Simulation summary

- ZrSe2 (zirconium diselenide), freestanding sheet: r²SCAN electron affinity 5.12 eV
- Mo2S2SeTe, freestanding sheet, +1.6% in-plane biaxial strain: HSE (remark: doubtful) electron affinity 4.40 eV